Simulation summary

- InAl2N3, (11-20) thin film, approximately 10 Å thick, indexed in the ordered unit cell, with Sc on the outermost In sites: DFT-PBE VBM depth below vacuum 4.49 eV
- ordered Ta0.5Nb0.5As [Imm2]: DFT-PBEsol (remark: without LO-TO splitting) top zone-centre optical mode 275 cm⁻¹
- WC-type niobium nitride [P-6m2], C_N center, substitution level 1/18: DFT-PBEsol ΔE_sub 1.94 eV
- V3CrO8 [Cmmm], Sc_V center (site 2 of 2), substitution level 1/6: vdW-DF-cx (remark: doubtful: it includes the strain energy of another functional's geometry) ΔE_sub -2.23 eV